Simulation summary

| formula | system | theory | remark | result |
|---|---|---|---|---|
| dissociation of adsorbed H2 into 2 H adatoms on Ir(211) at a Cp coverage of 2.2 nm⁻² | 1.82 nm² cell | harmonic transition-state theory on optB88-vdW//rev-vdW-DF2 | the same calculation in rev-vdW-DF2 missed its lab check on clean surfaces' barriers; it may split as it lands; the saddle is mainly another motion than the bond's breaking | log10 of the rate constant of the forward reaction in s⁻¹ at 200 °C 11.0; log10 of the rate constant of the forward reaction in s⁻¹ at 300 °C 11.2; log10 of the rate constant of the forward reaction in s⁻¹ at 400 °C 11.3 |
| surface reaction Al(CH3)ClF_ads → AlClF_ads + CH3_ads at the Al/Ru-terminated (110) surface of RuAl | - | harmonic transition-state theory on rev-vdW-DF2 | this method missed its lab check on barriers | log10 of the rate constant of the forward reaction in s⁻¹ at 200 °C 10.6; log10 of the rate constant of the forward reaction in s⁻¹ at 300 °C 10.9; log10 of the rate constant of the forward reaction in s⁻¹ at 400 °C 11.2; log10 of the reverse rate constant in s⁻¹ at 300 °C, per site at unit coverages 10.0; log10 of the fraction of gas-phase collisions with the surface that lead to reaction at 300 °C 0.0 |
| (CH3)2NNH2* dissociation to CH3N(CH2)NH2* + H* on PF3/Rh(111) with 3.0 PF3 species/nm² | 1.01 nm² cell | harmonic transition-state theory on rev-vdW-DF2 | this method missed its lab check on clean surfaces' barriers; the barrier may be too high, as the path starts above the reactants' lowest state; the layer rearranges into a higher form than its reference, and a lower one may exist; may be too fast, as any rise to the separated fragments isn't counted | log10 of the rate constant of the forward reaction in s⁻¹ at 200 °C 3.4; log10 of the rate constant of the forward reaction in s⁻¹ at 300 °C 5.2; log10 of the rate constant of the forward reaction in s⁻¹ at 400 °C 6.4 |
| CH3OH* → CH2OH* + H* on ethylbenzene-precovered Mo(321) (1.2 molecules/nm²) | 1.67 nm² cell, PhEt: ethylbenzene | harmonic transition-state theory on RPBE//rev-vdW-DF2 | - | log10 of the rate constant of the forward reaction in s⁻¹ at 200 °C 4.8; log10 of the rate constant of the forward reaction in s⁻¹ at 300 °C 6.2; log10 of the rate constant of the forward reaction in s⁻¹ at 400 °C 7.1; log10 of the reverse rate constant in s⁻¹ at 300 °C, per site at unit coverages 0.1 |
| dissociation of adsorbed CH3CNCH3 into adsorbed CH3CNCH2 and H on the Co/Si-terminated CoSi2(110) surface | - | harmonic transition-state theory on RPBE//rev-vdW-DF2 | - | log10 of the rate constant of the forward reaction in s⁻¹ at 200 °C -0.2; log10 of the rate constant of the forward reaction in s⁻¹ at 300 °C 2.0; log10 of the rate constant of the forward reaction in s⁻¹ at 400 °C 3.6; log10 of the reverse rate constant in s⁻¹ at 300 °C, per site at unit coverages 6.7 |
| SiH(CH3)3(ads) → Si(CH3)3(ads) + H(ads) on Ru(0001) at a F precoverage of 11.8 nm⁻² | 1.02 nm² cell | harmonic transition-state theory on r²SCAN+rVV10//rev-vdW-DF2 | the same calculation in rev-vdW-DF2 missed its lab check on clean surfaces' barriers; the barrier may be too high, as the path starts above the reactants' lowest state; may be too fast, as any rise to the separated fragments isn't counted | log10 of the rate constant of the forward reaction in s⁻¹ at 200 °C 3.6; log10 of the rate constant of the forward reaction in s⁻¹ at 300 °C 5.3; log10 of the rate constant of the forward reaction in s⁻¹ at 400 °C 6.4 |
| the reaction AlH2(Me-amd)* → AlH2* + Me-amd* on Al/Cu-terminated θ-CuAl2(101) | Me-amd: N,N'-dimethylacetamidinate | harmonic transition-state theory on r²SCAN+rVV10//rev-vdW-DF2 | the same calculation in rev-vdW-DF2 missed its lab check on barriers | log10 of the rate constant of the forward reaction in s⁻¹ at 200 °C 10.0; log10 of the rate constant of the forward reaction in s⁻¹ at 300 °C 10.6; log10 of the rate constant of the forward reaction in s⁻¹ at 400 °C 11.1; log10 of the reverse rate constant in s⁻¹ at 300 °C, per site at unit coverages 13.0; log10 of the fraction of gas-phase collisions with the surface that lead to reaction at 300 °C 0.0 |
| reaction SiH3CH3* → CH3* + SiH3* on Ni/Si-terminated NiSi(111) precovered with 5.2 CH3 per nm² | 1.16 nm² cell | harmonic transition-state theory on RPBE//rev-vdW-DF2 | the barrier may be too high, as the path starts above the reactants' lowest state; the layer rearranges into a higher form than its reference, and a lower one may exist; the reactant is unbound in this method, so this means little | log10 of the rate constant of the forward reaction in s⁻¹ at 200 °C -16.1; log10 of the rate constant of the forward reaction in s⁻¹ at 300 °C -11.6; log10 of the rate constant of the forward reaction in s⁻¹ at 400 °C -8.5 |